First-principles data

Br$_{3}$Cl$_{3}$Cs$_{2}$Ge$_{2}$ [P$\bar{4}$m2, tetragonal] by GGA-PBE → volume 33.0 Å³/atom
Lu2LaAlO6 [I4/m] by GGA-PBEsol → density 7.892 g/cm³, mean distance to the nearest neighbour 2.005 Å, lattice constant a 5.707 Å, lattice constant c 7.906 Å, mean distance from the La site to its 6 nearest neighbours 2.300 Å
LiMg$_{7}$ [P$\bar{6}$m2, hexagonal], -1% biaxial strain in the (0001) plane by GGA-PBEsol → density of states within about 0.2 eV of the Fermi level 0.389 states/eV per atom, energy relative to the unstrained cell 1.501 meV/atom, mean in-plane stress, positive in tension -0.842 GPa
ZnO [P42/mnm] by GGA-PBEsol → mean electron mass 0.15 m_e; vs experiment: ZnO (P63mc): electron mass = 0.25 m_e (bare mass, polaron effect removed, cyclotron resonance)
ordered Sc$_{2}$Se$_{1.5}$Te$_{1.5}$ [C2/m, monoclinic] by rev-vdW-DF2 → energy of formation -1.42 eV/atom
SbVP2Br2 [P-6m2] by PBE+D3(BJ) → energy of formation -0.27 eV/atom
ordered Bi$_{2}$Se$_{1.5}$Te$_{1.5}$, nanosheet by GGA-PBE (remark: doubtful) → electron affinity 4.63 eV
MgMn2Ga7Sn2 [C2/c] by GGA-PBE → lattice constant a 9.463 Å, lattice constant b 9.528 Å, lattice constant c 9.777 Å, β of the conventional cell 93.30 °
ordered HgSe$_{0.5}$Te$_{0.5}$ [R$\bar{3}$m, rhombohedral], at 1 GPa by PET-OMat-S (machine-learned potential) → volume 26.3 Å³/atom
1T-PtSe$_{2}$ by PBE+D3(BJ) → density of states within about 0.2 eV of the Fermi level 0.233 states/eV per atom
C$_{4}$HfMoTi$_{2}$ [P2/m, monoclinic], +3.6% uniaxial strain along [001] by GGA-PBE → lattice constant a 5.375 Å, lattice constant b 3.103 Å, lattice constant c 5.611 Å, density 7.895 g/cm³, mean distance to the nearest neighbour 2.201 Å, shortest distance from Mo to its first shell of neighbours 2.210 Å
Bi$_{2}$FeLaO$_{6}$ [R3, rhombohedral] by GGA-PBE (remark: doubtful) → mean electron mass 3.70 m_e
CaGaGeH [P3m1, trigonal], +2% biaxial strain in the (0001) plane, other dimensions held by r²SCAN → hole mass (harmonic mean over directions) 0.230 m_e, energy relative to the unstrained cell 7.626 meV/atom, mean in-plane stress, positive in tension 3.543 GPa
N$_{3}$Ta$_{2}$V [P3, trigonal] by MACE-MPA-0 (machine-learned potential) → shear modulus (Hill average) 94.19 GPa, Young's modulus (Hill average) 254.4 GPa, elastic constant C11 412.8 GPa, elastic constant C12 245.2 GPa, elastic constant C13 190.2 GPa, elastic constant C33 471.0 GPa
NbO$_{8}$Ti$_{2}$V [C2/m, monoclinic] by GGA-PBE → volume 10.9 Å³/atom
W2Hf2S3Te5 [Pm] by r2SCAN+rVV10 (remark: doubtful: it includes the strain energy of another functional's geometry) → energy of formation -0.62 eV/atom